According to BEEF-vdW, Ni substituting for Co in ScZrRuCo in F-43m (1 in 8) (remark: doubtful: it includes the strain energy of another functional's geometry) has a ΔE_sub of -0.35 eV.
At the DFT (PBEsol) level, Ag(Ni) in delta-Al3Ni2 in P-3m1 (1-in-12 replacement) shows a ΔE_sub of 1.53 eV.
According to MACE-MPA-0 (machine-learned potential), Cd substituting for Cu (6-fold site) in LaCu7O12 in Im-3 (1 in 14) has a ΔE_sub of 0.05 eV.
At the PET-OMAD-S (machine-learned potential) level, Nb(Si) in beta-MoSi2 in P6_222 (1-in-18 replacement) shows a ΔE_sub of 1.79 eV.
At the DFT (PBEsol) level, Ba(Sr) in cubic SrYIr4 in F-43m (1-in-4 replacement) shows a ΔE_sub of 0.83 eV.
According to r2SCAN meta-GGA, Hg(Al) (site 1 of 2) in D022 TaAl3 in I4/mmm (1-in-27 replacement) has a ΔE_sub of 1.55 eV.
At the HSE06 hybrid DFT level, Nb(Cu) in cubic CuBC4N4 in P-43m (1-in-4 replacement) (remark: doubtful: two programs disagree under PBEsol) shows a ΔE_sub of 1.50 eV.
At the HSE06 hybrid DFT level, O substituting for C (next to 2 Hf and 4 Zr) in HfZr6C2N5 in Imm2 (1 in 4) (remark: doubtful: it includes the strain energy of another functional's geometry) shows a ΔE_sub of -2.76 eV.